Q: What does DFT-r2SCAN give for Al-site Cd in Al₂BeN₄Si [I4̄2m, no. 121] (1 of 16 replaced) (remark: doubtful)?
A: The ΔE_sub is 6.7 eV.